First-principles data

Calculations on a freestanding Hf0.5Zr0.5O2 membrane with (101) faces and 8 cation layers, derived from the polar oIII polymorph (Pca2_1) (polar axis c, Hf and Zr in alternate planes, with 1 × (O replaced by N on the positive face and H⁺ added on the negative face) per 37 Å² cell) with r²SCAN+rVV10 (remark: not checked against measurements) yield an avg. O bond length (O CN = 2, negative polar face) of 1.98 Å, a mean Bader charge qB of oxygen with 2 cation neighbours at the negatively polarised face of -1.24 e, an avg. O bond length (O CN = 3, negative polar face) of 2.15 Å, a mean Bader charge qB of oxygen with 3 cation neighbours at the negatively polarised face of -1.32 e, an average M–(μ_2-OH) bond length at the P− surface of 2.23 Å and an average Bader charge qB of OH bridging 2 cations on the negatively polarised face of -0.71 e.
With r²SCAN+rVV10, we obtain for a t-HfO2 (112) slab in vacuum (P42/nmc, 8 cation layers) (planes indexed in a 3.6 × 3.6 × 5.2 Å lattice, strained by +3% along both in-plane axes, bare surfaces) (remark: not checked against measurements; the film left that phase as it relaxed, and what it became depends on the search) a mean cation–O bond length for 2-coordinate O at the surface of 1.98 Å and an average Bader charge of 2-fold coordinated surface O of -1.27 e.